Calculated properties

compound  space group  method  VRH shear modulus G [GPa]  VRH Young's modulus [GPa]  Poisson's ratio (Voigt–Reuss–Hill average)  longitudinal wave speed cL in a polycrystal [km s⁻¹]  transverse elastic wave velocity in the polycrystal [km s⁻¹]  θD from elastic constants [K]
SrCaSn2Te4  P2/m  PET-OMat-S (machine-learned potential)  21.82  54.55  0.250  3.532  2.039  206.8